Computed values

r2SCAN on HSE06 geometries predicts that the complex formed by a substitutional F impurity at the O site and a substitutional Sc impurity at the Zr site in monoclinic ZrO2 (charge +1, spin 1/2, on the O site with 3 Zr at a mean 2.09 Å, about C1 symmetry, nucleus: Zr with 7 O at 2.05 to 2.24 Å, 2.19 Å from the atom with the most spin) has a quadrupolar coupling constant of ⁹¹Zr of -23.3 MHz and a net unpaired spin inside the atomic Voronoi polyhedron of -0.016 electrons.
PBEsol on HSE06 geometries predicts that the complex formed by a substitutional C impurity at the O site and a substitutional F impurity at the O site in ordered Hf0.5Zr0.5O2 [Pc] (polar orthorhombic phase, Hf and Zr in alternate (001) planes, charge -2, spin 1/2, on the O site with 1 Hf and 2 Zr at a mean 2.11 Å and the O site with 2 Hf and 2 Zr at a mean 2.19 Å, about C1 symmetry, nucleus: Zr with 6 O at 2.11 to 2.43 Å and 1 F at 2.14 Å, with the most spin) (remark: not checked against measurements) has a quadrupolar coupling constant of ⁹¹Zr of 21.3 MHz.